Calculated properties

Compound & Space group & Functional & Remark & Result \\
\hline
SrCo$_3$O(PO$_4$)$_3$ & P2$_1$/m, monoclinic & r2SCAN+U shifted to the HSE06 gap & - & calculated E$_{onset}$ − E$_g$ 0.03 eV; lowest photon energy with direct absorption coefficient α$_{dir}$ ≥ 10 μm⁻¹ 2.77 eV; α$_{dir}$(589 nm) 0.00 per μm; ideal solar cell efficiency for a 0.5 μm thick absorber with direct absorption only 14.0 % \\
Nb$_2$O(PO$_4$)$_2$ & Cmce, orthorhombic & r2SCAN shifted to the HSE06 gap & - & calculated E$_{onset}$ − E$_g$ 0.19 eV; lowest photon energy with direct absorption coefficient α$_{dir}$ ≥ 10 μm⁻¹ 1.93 eV; ideal solar cell efficiency for a 0.5 μm thick absorber with direct absorption only 23.2 % \\
NdYCl$_3$ & C2/m, monoclinic & r2SCAN+rVV10 shifted to the HSE06 gap & 4f levels left out & calculated E$_{onset}$ − E$_g$ 0.13 eV; lowest photon energy with direct absorption coefficient α$_{dir}$ ≥ 10 μm⁻¹ 1.40 eV; α$_{dir}$(589 nm) 32 per μm; ideal solar cell efficiency for a 0.5 μm thick absorber with direct absorption only 28.6 % \\
In$_6$ReO$_{12}$ & R$\bar{3}$, rhombohedral & r2SCAN shifted to the HSE06 gap & - & calculated E$_{onset}$ − E$_g$ 0.05 eV; lowest photon energy with direct absorption coefficient α$_{dir}$ ≥ 10 μm⁻¹ 3.84 eV; α$_{dir}$(589 nm) 3.8 per μm; ideal solar cell efficiency for a 0.5 μm thick absorber with direct absorption only 19.1 % \\
Ba$_4$SbTe$_2$I & P2/m, monoclinic & r2SCAN+rVV10 shifted to the HSE06 gap & - & calculated E$_{onset}$ − E$_g$ 0.21 eV; lowest photon energy with direct absorption coefficient α$_{dir}$ ≥ 10 μm⁻¹ 2.21 eV; α$_{dir}$(589 nm) 9.0 per μm; ideal solar cell efficiency for a 0.5 μm thick absorber with direct absorption only 24.0 % \\
BaAgCdCl$_6$ & C2, monoclinic & r2SCAN+rVV10 shifted to the HSE06 gap & - & calculated E$_{onset}$ − E$_g$ 0.11 eV; lowest photon energy with direct absorption coefficient α$_{dir}$ ≥ 10 μm⁻¹ 2.58 eV; α$_{dir}$(589 nm) 1.5 per μm; ideal solar cell efficiency for a 0.5 μm thick absorber with direct absorption only 18.8 % \\
SnS & P3m1, trigonal & r2SCAN+rVV10 shifted to the HSE06 gap & - & calculated E$_{onset}$ − E$_g$ 1.34 eV; lowest photon energy with direct absorption coefficient α$_{dir}$ ≥ 10 μm⁻¹ 2.51 eV; α$_{dir}$(589 nm) 1.2 per μm; ideal solar cell efficiency for a 0.5 μm thick absorber with direct absorption only 4.7 % \\
LiV$_2$O$_2$F$_3$ & Cc, monoclinic & r2SCAN+U shifted to the HSE06 gap & - & calculated E$_{onset}$ − E$_g$ 0.07 eV; lowest photon energy with direct absorption coefficient α$_{dir}$ ≥ 10 μm⁻¹ 2.84 eV; α$_{dir}$(589 nm) 0.00 per μm; ideal solar cell efficiency for a 0.5 μm thick absorber with direct absorption only 8.5 % \\
Sr2In3PaSe6 & C2/m & r2SCAN+rVV10 shifted to the HSE06 gap & - & calculated E$_{onset}$ − E$_g$ 0.55 eV; lowest photon energy with direct absorption coefficient α$_{dir}$ ≥ 10 μm⁻¹ 2.55 eV; α$_{dir}$(589 nm) 0.20 per μm; ideal solar cell efficiency for a 0.5 μm thick absorber with direct absorption only 13.7 % \\
EuBr$_2$·6H$_2$O & P321, trigonal & r2SCAN+rVV10 shifted to the HSE06 gap & - & calculated E$_{onset}$ − E$_g$ 1.91 eV; lowest photon energy with direct absorption coefficient α$_{dir}$ ≥ 10 μm⁻¹ 7.83 eV; α$_{dir}$(589 nm) 0.00 per μm; ideal solar cell efficiency for a 0.5 μm thick absorber with direct absorption only 5.3 % \\
Tl$_2$PuI$_4$Br$_2$ & C2/m, monoclinic & r2SCAN+rVV10 shifted to the HSE06 gap & - & calculated E$_{onset}$ − E$_g$ 0.32 eV; lowest photon energy with direct absorption coefficient α$_{dir}$ ≥ 10 μm⁻¹ 2.17 eV; α$_{dir}$(589 nm) 9.5 per μm; ideal solar cell efficiency for a 0.5 μm thick absorber with direct absorption only 23.3 % \\
BaSr$_2$Np$_3$N$_8$ & R3m, rhombohedral & r2SCAN shifted to the HSE06 gap & - & calculated E$_{onset}$ − E$_g$ 0.22 eV; lowest photon energy with direct absorption coefficient α$_{dir}$ ≥ 10 μm⁻¹ 2.61 eV; α$_{dir}$(589 nm) 0.84 per μm; ideal solar cell efficiency for a 0.5 μm thick absorber with direct absorption only 18.3 % \\
NaTlRuCl$_6$ & C2, monoclinic & r2SCAN+rVV10 shifted to the HSE06 gap & - & calculated E$_{onset}$ − E$_g$ 0.02 eV; lowest photon energy with direct absorption coefficient α$_{dir}$ ≥ 10 μm⁻¹ 1.65 eV; α$_{dir}$(589 nm) 1.3 per μm; ideal solar cell efficiency for a 0.5 μm thick absorber with direct absorption only 26.3 % \\
RhSnTe & P2$_1$/c, monoclinic & r2SCAN shifted to the HSE06 gap & - & calculated E$_{onset}$ − E$_g$ 0.32 eV; lowest photon energy with direct absorption coefficient α$_{dir}$ ≥ 10 μm⁻¹ 1.08 eV; α$_{dir}$(589 nm) 44 per μm; ideal solar cell efficiency for a 0.5 μm thick absorber with direct absorption only 12.3 % \\
MnMg2YH8 & P-3m1, #164 & r2SCAN shifted to the HSE06 gap & - & calculated E$_{onset}$ − E$_g$ 0.63 eV; lowest photon energy with direct absorption coefficient α$_{dir}$ ≥ 10 μm⁻¹ 3.35 eV; α$_{dir}$(589 nm) 0.00 per μm; ideal solar cell efficiency for a 0.5 μm thick absorber with direct absorption only 5.5 % \\
Li2Zr2Ir2SnGe & P-4m2 & r2SCAN shifted to the HSE06 gap & - & calculated E$_{onset}$ − E$_g$ 0.49 eV; lowest photon energy with direct absorption coefficient α$_{dir}$ ≥ 10 μm⁻¹ 2.67 eV; α$_{dir}$(589 nm) 0.00 per μm; ideal solar cell efficiency for a 0.5 μm thick absorber with direct absorption only 9.1 % \\